Calculations on MoCl5 adsorbed on a full inhibitor layer of CF3COOH (bound by CF3COOH + OH* → C2O2F3* + H2O; 3.4 per nm²), less one molecule per cell, on amorphous SiO2 with 4.1 OH/nm² (1.45 nm² cell) with optB88-vdW//r²SCAN+rVV10 (remark: not checked against measurements; one patch of a glass that a learned potential made; the slab has a lower form) yield a molecular adsorption energy (negative if bound) of -0.89 eV.
With optB88-vdW//r²SCAN+rVV10, we obtain for MoCl5 adsorbed on a full inhibitor layer of benzenethiol (bound by PhSH → C6H5* + S* + ½ H2; 2.0 per nm²) on bare W(110) (1.48 nm² cell) (remark: not checked against measurements; the inhibitors move aside, over an unknown barrier) a molecular adsorption energy (negative if bound) of -1.80 eV.
With optB88-vdW//r²SCAN+rVV10, we obtain for HfCl4 adsorbed on a full inhibitor layer of acetylacetone (enol) (bound by Hacac → C5H7O2* + ½ H2; 2.5 per nm²), less one molecule per cell, on bare Ru(0001) (1.57 nm² cell) (remark: not checked against measurements) a molecular adsorption energy (negative if bound) of -1.49 eV.
With RPBE//r²SCAN+rVV10, we obtain for p-toluidine adsorbed on pristine TiN(100) (1.16 nm² cell) (remark: not checked against measurements) a molecular adsorption energy (negative if bound) of 0.29 eV.
Calculations on MoO2Cl2 adsorbed on amorphous TiO2 with 4.1 OH/nm² (1.46 nm² cell) with r²SCAN+rVV10 (remark: not checked against measurements; one patch of a glass that a learned potential made) yield a molecular adsorption energy (negative if bound) of -1.39 eV.
With r²SCAN+rVV10, we obtain for H2O adsorbed on a full inhibitor layer of acetic acid (bound by AcOH + OH* → C2H3O2* + H2O; 6.7 per nm²) on amorphous HfO2 with 6.7 OH/nm² (1.19 nm² cell) (remark: this method missed its lab check on layers' densities and losses; one patch of a glass that a learned potential made) a molecular adsorption energy (negative if bound) of -0.64 eV.
Calculations on MoO2Cl2 adsorbed on a full inhibitor layer of butanethiol (bound by BuSH → C4H9S* + ½ H2; 5.4 per nm²), less one molecule per cell, on clean platinum (111) surface (1.67 nm² cell) with optB88-vdW//r²SCAN+rVV10 (remark: not checked against measurements; it binds more strongly between the inhibitors; the adsorbed precursor is ionized, so this holds only at about one per cell) yield a molecular adsorption energy (negative if bound) of -1.28 eV.
Calculations on H2 adsorbed on a full inhibitor layer of (dimethylamino)trimethylsilane (bound by SiMe3(NMe2) + H* → SiC3H9* + C2H7N; 2.0 per nm²) on β-Si3N4(0001) with 6.0 OH and 6.0 NH per nm² (1.50 nm² cell) with HSE06-D3(BJ)//r²SCAN+rVV10 (remark: r2SCAN+rVV10 missed its lab check on layers' densities and losses; the slab has a lower form) yield a molecular adsorption energy (negative if bound) of -0.04 eV.
Calculations on bis(cyclopentadienyl)dihydridomolybdenum adsorbed on a full inhibitor layer of butanethiol (bound by BuSH → C4H9S* + ½ H2; 5.9 per nm²), less one molecule per cell, on clean molybdenum (110) surface (1.54 nm² cell) with r²SCAN+rVV10 (remark: not checked against measurements) yield a molecular adsorption energy (negative if bound) of -0.49 eV.
With optB88-vdW//r²SCAN+rVV10, we obtain for isopropoxodimethylaluminium adsorbed on amorphous Al2O3 with 7.2 OH/nm² (1.11 nm² cell) (remark: not checked against measurements; includes a surface proton's move; one patch of a glass that a learned potential made; the slab has a lower form) a molecular adsorption energy (negative if bound) of -2.59 eV.
With r²SCAN+rVV10, we obtain for butylphosphonic acid adsorbed on Mo native oxide, modeled as a-MoO3 with 4.1 OH/nm² (1.46 nm² cell) (remark: not checked against measurements; one patch of a glass that a learned potential made) a molecular adsorption energy (negative if bound) of -1.81 eV.
Calculations on tetrakis(tert-butoxo)hafnium adsorbed on a full inhibitor layer of aniline (bound by aniline → C6H6N* + ½ H2; 5.4 per nm²), less one molecule per cell, on clean copper (111) surface (1.48 nm² cell) with rev-vdW-DF2//r²SCAN+rVV10 (remark: not checked against measurements) yield a molecular adsorption energy (negative if bound) of -0.73 eV.